DFT results

PdPTe (#60) was studied in r²SCAN, where its r2SCAN-calculated gap in the absence of spin-orbit effects equals 0.46 eV.

Within r²SCAN, MgGeF6 (#148) is found to have a conduction-band effective mass parallel to the ab plane of 0.68 m₀ and an electron effective mass along [001] of 0.63 m₀.

Within HSE, Rb2BrF6 (#12) is found to have a size of the largest magnetic moment inside any fluorine atomic sphere of 0.24 μ_B and a size of the largest magnetic moment inside any bromine atomic sphere of 0.24 μ_B.

VOBrCl (#5) was studied in r2SCAN+U+rVV10, where its cell volume per atom equals 20.0 Å3/atom.

Within r2SCAN+U, GaCuLaCaO5 (#8) is found to have an average Bader charge of Ca of 1.61 e, an average Bader charge of La of 2.15 e, an average Bader charge of Cu of 1.15 e, an average Bader charge of Ga of 1.86 e and an average Bader charge of O of -1.35 e.

Within r2SCAN+rVV10, Bi2Eu2KCs (#99) is found to have a hole effective mass in the ab plane of 38 m₀.

YMg4Ga2 (Cmmm) was studied in r²SCAN, where its partial DOS of Y 4d states at E_F per eV and Y atom equals 0.81, its partial DOS of Ga 4s states at E_F per eV and Ga atom equals 0.051 and its partial DOS of Ga 4p states at E_F per eV and Ga atom equals 0.39.

PdY4S3 (#65) was studied in r²SCAN, where its occupation n_4d per Y atom equals 2.1, its occupation n_4d per Pd atom equals 9.3, its Pd 4d-band center vs. E_F (occupied states) equals -3.62 eV, its occupation n_3p per S atom equals 4.7 and its S 3p-band center vs. E_F (occupied states) equals -5.20 eV.

La3AsO6 (#36) was studied in r²SCAN, where its effective mass of holes in the c direction equals 1.7 m₀, its hole eff. mass (b direction) equals 29 m₀ and its hole effective mass along the a axis equals 44 m₀.

Ag2SrAsS4 (#23) was studied in r²SCAN (remark: elastically unstable), where its single-crystal elastic constant C44 equals -8.3 GPa, its single-crystal elastic constant C55 equals -0.8 GPa and its single-crystal elastic constant C66 equals 5.8 GPa.

IrCo3La2P4 (#115) was studied in r²SCAN, where its single-crystal elastic constant C11 equals 265 GPa, its single-crystal elastic constant C12 equals 87.6 GPa, its single-crystal elastic constant C13 equals 104 GPa, its single-crystal elastic constant C33 equals 244 GPa, its single-crystal elastic constant C44 equals 110 GPa and its single-crystal elastic constant C66 equals 56.8 GPa.

Pt3Pd2 (#139) was studied in r²SCAN, where its imaginary part of the dielectric constant due to interband transitions at 3 eV equals 11 and its imaginary part of the dielectric constant due to interband transitions at 5 eV equals 4.2.